Calculations on a Hf-on-Si substitution in zinc blende SiC (charge state 0, 1×10²⁰ defects per cm³) with PBEsol (partly with r²SCAN force constants) + T-matrix and Boltzmann transport (remark: the same calculation in r2SCAN missed its lab check; from a small supercell, whose images affect the defect strongly) yield a lattice thermal conductivity reduction at room temperature of 67 % and a thermal resistivity increment ΔW (300 K) of 4.3 m K/kW.